## 2H delafossite copper gallium oxide, +1% uniaxial strain along [0001]
PBEsol results
average transverse strain: -0.312 %

## Pb3Sn3S4Se2 in P3m1, -2% uniaxial strain along [11-20]
r2SCAN results
remark: doubtful: the cells may differ in a second way, such as a distortion that only some of them made, so their differences needn't come from the stated change
average transverse strain: 1.165 %

## GdVO$_4$ (gadolinium vanadate) in I4$_1$/amd, #141, -1.6% uniaxial strain along [001]
PBEsol results
average transverse strain: 0.487 %

## Ti$_5$Mo$_3$ intermetallic in P4/mmm, #123, -1.5% uniaxial strain along [001]
r2SCAN results
average transverse strain: 0.530 %

## ilmenite-type magnesium metagermanate, +1% uniaxial strain along [0001]
HSE06 results
average transverse strain: -0.156 %

## tetragonal dimolybdenum boride in I4/mcm, #140, -0.5% uniaxial strain along [001]
r2SCAN results
average transverse strain: 0.151 %

## C2 Sn2 Ti1 Zr3 in P3m1, #156, +3.6% uniaxial strain along [11-20]
r2SCAN results
average transverse strain: -0.820 %

## bromellite (beryllia), -1.2% uniaxial strain along [1-100]
HSE06 results
average transverse strain: 0.236 %

## β-tin in I4$_1$/amd, #141, +2.4% uniaxial strain along [001]
r2SCAN results
average transverse strain: -0.566 %

## strontium iron iridium germanide (Sr$_2$FeIr$_4$Ge$_3$) in P$\bar{4}$m2, #115, -0.75% uniaxial strain along [110]
PBEsol results
average transverse strain: 0.240 %

## Zn$_4$Cu$_3$ intermetallic in I4/mmm, #139, +3% uniaxial strain along [110]
r2SCAN results
average transverse strain: -0.811 %

## C3 N4 Zr7 in R$\bar{3}$m, #166, -0.5% uniaxial strain along [11-20]
r2SCAN results
average transverse strain: 0.107 %